Simulation summary

aqueous conversion of [Zr(C2F3O2)(OH)3(H2O)2] (distorted octahedral, singlet, ligand bound by 1 carboxyl O) to [Zr(C2F3O2)(OH)3(H2O)3] (pentagonal bipyramidal, singlet, ligand bound by 1 carboxyl O), balanced by liquid water; ligand, in any protonation state: trifluoroacetate / r2SCAN-D4/SMD//B3LYP-D4 with no outer waters (remark: not checked against measurements) / standard-state Gibbs free energy change (25 °C): 35.9 kJ mol⁻¹
aqueous conversion of [CoF2(H2O)4] (octahedral, quartet) to [CoF2(H2O)3] (trigonal bipyramidal, quartet), stoichiometry completed with H₂O(l) / r2SCAN-D4/SMD//B3LYP-D4 with no outer waters (remark: not checked against measurements) / standard-state Gibbs free energy change (25 °C): 3.1 kJ mol⁻¹
aqueous conversion of [In(C3H3O4)(H2O)5]²⁺ (octahedral, singlet, ligand bound by 1 carboxyl O, protonated at carboxyl O) to [In(C3H3O4)(H2O)4]²⁺ (octahedral, singlet, ligand bound by 2 carboxyl O, protonated at carboxyl O), balanced by liquid water; ligand, in any protonation state: malonate / r2SCAN-D4/SMD//B3LYP-D4 with no outer waters (remark: not checked against measurements) / standard-state Gibbs free energy change (25 °C): 13.6 kJ mol⁻¹
aqueous conversion of [LaF(OH)(H2O)6]⁺ (distorted dodecahedral, singlet) to [LaF(OH)(H2O)4]⁺ (octahedral, singlet), stoichiometry completed with H₂O(l) / PBE0-D3(BJ)/SMD//B3LYP-D4 with no outer waters (remark: not checked against measurements) / standard-state Gibbs free energy change (25 °C): -14.8 kJ mol⁻¹
aqueous conversion of [Sc(C2H5NO2)(OH)(H2O)4]²⁺ (pentagonal bipyramidal, singlet, ligand bound by 2 carboxyl O, protonated at amine N) to [Sc(C2H4NO2)(H2O)5]²⁺ (capped trigonal prismatic, singlet, ligand bound by 1 amine N and 1 carboxyl O), balanced by liquid water; ligand, in any protonation state: glycinate / PBE0-D3(BJ)/SMD//B3LYP-D4 with no outer waters (remark: not checked against measurements) / standard-state Gibbs free energy change (25 °C): 4.4 kJ mol⁻¹
aqueous conversion of [Hf(HPO4)(OH)2(H2O)3] (pentagonal bipyramidal, singlet, ligand bound by 2 phosphoryl O, protonated at phosphoryl O) to [Hf(HPO4)(OH)2(H2O)4] (dodecahedral, singlet, ligand bound by 2 phosphoryl O, protonated at phosphoryl O), balanced by liquid water; ligand, in any protonation state: phosphate / ωB97M-V/SMD//B3LYP-D4 with 12 explicit outer waters and a learned potential's vibrations (remark: not checked against measurements; unsure by about 10 kJ/mol) / standard-state Gibbs free energy change (25 °C): 4.0 kJ mol⁻¹
aqueous conversion of [Ce(C2H4NO2)(OH)(H2O)5]⁺ (distorted dodecahedral, doublet, ligand bound by 1 amine N and 1 carboxyl O) to [Ce(C2H4NO2)(OH)(H2O)3]⁺ (octahedral, doublet, ligand bound by 1 amine N and 1 carboxyl O), balanced by liquid water; ligand, in any protonation state: glycinate / PBE0-D3(BJ)/SMD//B3LYP-D4 with no outer waters (remark: not checked against measurements) / standard-state Gibbs free energy change (25 °C): -3.8 kJ mol⁻¹
aqueous conversion of [Ca(C5H7O2)(H2O)5]⁺ (pentagonal bipyramidal, singlet, ligand bound by 2 carbonyl O) to [Ca(C5H7O2)(H2O)6]⁺ (dodecahedral, singlet, ligand bound by 2 carbonyl O), balanced by liquid water; ligand, in any protonation state: acetylacetonate / ωB97M-V/SMD//B3LYP-D4 with no outer waters (remark: not checked against measurements) / standard-state Gibbs free energy change (25 °C): 12.2 kJ mol⁻¹
the aqueous conversion of [TiO(OH)3]⁻ (tetrahedral, singlet) to [Ti(OH)5]⁻ (trigonal bipyramidal, singlet), balanced by liquid water / r2SCAN-D4/SMD//B3LYP-D4 with no outer waters (remark: not checked against measurements) / standard-state Gibbs free energy change (25 °C): 16.4 kJ mol⁻¹
the aqueous conversion of [Cu(CN)(H2O)4]⁺ (square pyramidal, doublet, ligand bound by 1 C) to [Cu(CN)(H2O)5]⁺ (octahedral, doublet, ligand bound by 1 C), balanced by liquid water; ligand, in any protonation state: cyanide / PBE0-D3(BJ)/SMD//B3LYP-D4 with no outer waters (remark: not checked against measurements) / standard-state Gibbs free energy change (25 °C): 4.7 kJ mol⁻¹
aqueous conversion of [Hf(C2F3O2)(OH)3(H2O)2] (distorted octahedral, singlet, ligand bound by 1 carboxyl O) to [Hf(C2F3O2)(OH)3(H2O)3] (capped octahedral, singlet, ligand bound by 1 carboxyl O), balanced by liquid water; ligand, in any protonation state: trifluoroacetate / PBE0-D3(BJ)/SMD//B3LYP-D4 with no outer waters (remark: not checked against measurements) / standard-state Gibbs free energy change (25 °C): 29.7 kJ mol⁻¹
aqueous conversion of [ZrCl(H2O)7]³⁺ (dodecahedral, singlet) to [ZrCl(H2O)7]³⁺ (square antiprismatic, singlet) / ωB97M-V/SMD//B3LYP-D4 with 12 explicit outer waters and a learned potential's vibrations (remark: not checked against measurements; unsure by about 10 kJ/mol) / standard-state Gibbs free energy change (25 °C): 27.0 kJ mol⁻¹
aqueous conversion of [Zr(NO3)(OH)3(H2O)2] (distorted octahedral, singlet, ligand bound by 1 O) to [Zr(NO3)(OH)3(H2O)3] (capped octahedral, singlet, ligand bound by 1 O), balanced by liquid water; ligand, in any protonation state: nitrate / r2SCAN-D4/SMD//B3LYP-D4 with no outer waters (remark: not checked against measurements) / standard-state Gibbs free energy change (25 °C): 22.0 kJ mol⁻¹
aqueous conversion of [MoF2(OH)3(H2O)]⁻ (distorted octahedral, triplet) to [MoOF2(OH)(H2O)]⁻ (trigonal bipyramidal, singlet), stoichiometry completed with H₂O(l) / ωB97M-V/SMD//B3LYP-D4 with no outer waters (remark: not checked against measurements) / standard-state Gibbs free energy change (25 °C): 31.7 kJ mol⁻¹
aqueous conversion of [Sr(C2H4NO2)(H2O)7]⁺ (dodecahedral, singlet, ligand bound by 1 carboxyl O) to [Sr(C2H4NO2)(H2O)5]⁺ (pentagonal bipyramidal, singlet, ligand bound by 1 amine N and 1 carboxyl O), balanced by liquid water; ligand, in any protonation state: glycinate / LC-ωPBE-D3(BJ)/SMD//B3LYP-D4 with no outer waters (remark: not checked against measurements) / standard-state Gibbs free energy change (25 °C): -4.9 kJ mol⁻¹
aqueous conversion of [Cu(C2F3O2)(H2O)3] (distorted tetrahedral, singlet, ligand bound by 1 carboxyl O) to [Cu(C2F3O2)(H2O)] (linear, singlet, ligand bound by 1 carboxyl O), balanced by liquid water; ligand, in any protonation state: trifluoroacetate / PBE0-D3(BJ)/SMD//B3LYP-D4 with no outer waters (remark: not checked against measurements) / standard-state Gibbs free energy change (25 °C): -15.1 kJ mol⁻¹
[Zr(OH)4(H2O)2](aq) (distorted O_h, singlet) → [Zr(OH)4(H2O)](aq) (TBP, singlet), stoichiometry completed with H₂O(l) / LC-ωPBE-D3(BJ)/SMD//B3LYP-D4 with no outer waters (remark: not checked against measurements) / standard-state Gibbs free energy change (25 °C): 3.1 kJ mol⁻¹
aqueous conversion of [B(HO2)(OH)3]⁻ (tetrahedral, singlet, ligand bound by 1 O, protonated at O) to [BO(HO2)(OH)]⁻ (trigonal planar, singlet, ligand bound by 1 O, protonated at O), balanced by liquid water; ligand, in any protonation state: peroxide / PBE0-D3(BJ)/SMD//B3LYP-D4 with no outer waters (remark: not checked against measurements) / standard-state Gibbs free energy change (25 °C): 15.6 kJ mol⁻¹
aqueous conversion of [TiO(C2H3O2)(H2O)4]⁺ (distorted pentagonal bipyramidal, singlet, ligand bound by 2 carboxyl O) to [Ti(C2H3O2)(OH)2(H2O)2]⁺ (octahedral, singlet, ligand bound by 2 carboxyl O), balanced by liquid water; ligand, in any protonation state: acetate / r2SCAN-D4/SMD//B3LYP-D4 with no outer waters (remark: not checked against measurements) / standard-state Gibbs free energy change (25 °C): -4.4 kJ mol⁻¹
aqueous conversion of [Pb(C2H6O7P2)(H2O)3] (roughly square pyramidal, singlet, ligand bound by 2 phosphoryl O, protonated at alcohol O and phosphoryl O ×2) to [Pb(C2H6O7P2)(H2O)2] (seesaw, singlet, ligand bound by 2 phosphoryl O, protonated at alcohol O and phosphoryl O ×2), balanced by liquid water; ligand, in any protonation state: 1-hydroxyethane-1,1-diphosphonate / ωB97M-V/SMD//B3LYP-D4 with no outer waters (remark: not checked against measurements) / standard-state Gibbs free energy change (25 °C): -7.2 kJ mol⁻¹
the aqueous conversion of [MoO2(HPO4)(OH)(H2O)2]⁻ (distorted octahedral, singlet, ligand bound by 1 phosphoryl O, protonated at phosphoryl O) to [MoO2(HPO4)(OH)(H2O)]⁻ (octahedral, singlet, ligand bound by 2 phosphoryl O, protonated at phosphoryl O), balanced by liquid water; ligand, in any protonation state: phosphate / LC-ωPBE-D3(BJ)/SMD//B3LYP-D4 with no outer waters (remark: not checked against measurements) / standard-state Gibbs free energy change (25 °C): -7.5 kJ mol⁻¹
aqueous conversion of [CeF4(H2O)4] (dodecahedral, singlet) to [CeF4(H2O)3] (pentagonal bipyramidal, singlet), stoichiometry completed with H₂O(l) / ωB97M-V/SMD//B3LYP-D4 with no outer waters (remark: not checked against measurements) / standard-state Gibbs free energy change (25 °C): -3.6 kJ mol⁻¹
aqueous conversion of [Fe(NH3)6]³⁺ (octahedral, doublet) to [Fe(NH3)6]³⁺ (octahedral, sextet) / r2SCAN-D4/SMD//B3LYP-D4 with no outer waters (remark: not checked against measurements) / standard-state Gibbs free energy change (25 °C): 14.3 kJ mol⁻¹
aqueous conversion of [Fe(C4H4O6)(H2O)4]⁺ (octahedral, sextet, ligand bound by 1 alcohol O and 1 carboxyl O, protonated at alcohol O and carboxyl O) to [Fe(C4H4O6)(H2O)3]⁺ (octahedral, sextet, ligand bound by 1 alcohol OH and 2 carboxyl O, protonated at alcohol O and coordinated alcohol O), balanced by liquid water; ligand, in any protonation state: L-tartrate / LC-ωPBE-D3(BJ)/SMD//B3LYP-D4 with no outer waters (remark: not checked against measurements) / standard-state Gibbs free energy change (25 °C): 5.1 kJ mol⁻¹
aqueous conversion of [Co(HO2)(OH)(H2O)4] (octahedral, quartet, ligand bound by 1 O, protonated at O) to [Co(HO2)(OH)(H2O)3] (trigonal bipyramidal, quartet, ligand bound by 1 O, protonated at O), balanced by liquid water; ligand, in any protonation state: peroxide / r2SCAN-D4/SMD//B3LYP-D4 with no outer waters (remark: not checked against measurements) / standard-state Gibbs free energy change (25 °C): -9.0 kJ mol⁻¹
the aqueous conversion of [Zr(C2H3O2)(OH)3(H2O)2] (distorted octahedral, singlet, ligand bound by 1 carboxyl O) to [Zr(C2H3O2)(OH)3(H2O)] (octahedral, singlet, ligand bound by 2 carboxyl O), balanced by liquid water; ligand, in any protonation state: acetate / ωB97M-V/SMD//B3LYP-D4 with no outer waters (remark: not checked against measurements) / standard-state Gibbs free energy change (25 °C): 0.9 kJ mol⁻¹
aqueous conversion of [MoO2(PO4)(OH)(H2O)]²⁻ (octahedral, singlet, ligand bound by 2 phosphoryl O) to [MoO3(HPO4)]²⁻ (tetrahedral, singlet, ligand bound by 1 phosphoryl O, protonated at phosphoryl O), balanced by liquid water; ligand, in any protonation state: phosphate / ωB97M-V/SMD//B3LYP-D4 with 12 explicit outer waters and a learned potential's vibrations (remark: not checked against measurements; unsure by about 10 kJ/mol) / standard-state Gibbs free energy change (25 °C): 23.0 kJ mol⁻¹
aqueous conversion of [Cu(C2H3N3)(H2O)2]⁺ (T-shaped, singlet, ligand bound by 1 ring N, protonated at ring N) to [Cu(C2H3N3)(H2O)]⁺ (linear, singlet, ligand bound by 1 ring N, protonated at ring N), balanced by liquid water; ligand, in any protonation state: 1,2,3-triazole / PBE0-D3(BJ)/SMD//B3LYP-D4 with no outer waters (remark: not checked against measurements) / standard-state Gibbs free energy change (25 °C): -2.5 kJ mol⁻¹
aqueous conversion of [Cu(C2H4NO2)(H2O)4]⁺ (octahedral, doublet, ligand bound by 1 amine N and 1 carboxyl O) to [Cu(C2H4NO2)(H2O)2]⁺ (square planar, doublet, ligand bound by 1 amine N and 1 carboxyl O), balanced by liquid water; ligand, in any protonation state: glycinate / PBE0-D3(BJ)/SMD//B3LYP-D4 with no outer waters (remark: not checked against measurements) / standard-state Gibbs free energy change (25 °C): 0.1 kJ mol⁻¹
aqueous conversion of [Ti(C3H6NO3)(OH)3(H2O)] (distorted octahedral, singlet, ligand bound by 1 amine N and 1 carboxyl O, protonated at alcohol O) to [Ti(C3H5NO3)(OH)2(H2O)] (octahedral, singlet, ligand bound by 1 alcohol O, 1 amine N and 1 carboxyl O), balanced by liquid water; ligand, in any protonation state: L-serinate / ωB97M-V/SMD//B3LYP-D4 with no outer waters (remark: not checked against measurements) / standard-state Gibbs free energy change (25 °C): 1.5 kJ mol⁻¹
aqueous conversion of [Ce(C5H7O2)(OH)(H2O)5]⁺ (dodecahedral, doublet, ligand bound by 2 carbonyl O) to [Ce(C5H7O2)(OH)(H2O)3]⁺ (octahedral, doublet, ligand bound by 2 carbonyl O), balanced by liquid water; ligand, in any protonation state: acetylacetonate / r2SCAN-D4/SMD//B3LYP-D4 with no outer waters (remark: not checked against measurements; Ce's f orbital was held fixed, which can move it by several kJ/mol) / standard-state Gibbs free energy change (25 °C): 2.4 kJ mol⁻¹
aqueous conversion of [In(C2H4NO2)(H2O)4]²⁺ (octahedral, singlet, ligand bound by 1 amine N and 1 carboxyl O) to [In(C2H5NO2)(OH)(H2O)4]²⁺ (octahedral, singlet, ligand bound by 1 carboxyl O, protonated at amine N), balanced by liquid water; ligand, in any protonation state: glycinate / PBE0-D3(BJ)/SMD//B3LYP-D4 with no outer waters (remark: not checked against measurements) / standard-state Gibbs free energy change (25 °C): 15.7 kJ mol⁻¹